When N_O (site 6 of 10) in monoclinic Ta3VO10 (space group No. 6) (N doping level: 5%) is calculated with GGA-PBE, the total spin magnetic moment of the cell is 1.001 μ_B and the largest atomic spin magnetic moment is 0.524 μ_B.
When the (110) facet of zinc-blende GaAs (space group No. 216) (12.2 Å thick film) is calculated with GGA-PBE, the IP is 4.93 eV. When it is measured, the ionisation energy is 5.48 eV (single crystal, (110) face, 1x1 surface).
We ran GGA-PBE on the (100) facet of orthorhombic FeBiI (space group No. 31) (9.3 Å thick film) and found that its magnetic moment per atom is 0.75 μ_B/atom.
We ran PW91 on the (10-10) facet of wurtzite ZnO (11.2 Å thick film) and found that its specific surface energy is 1.07 J/m2.